Calculated properties

According to PET-MAD-S 1.6 (machine-learned potential), RbTlI2 [R3m] has a lowest optical phonon at the zone centre (negative if imaginary) of 36.76 cm⁻¹.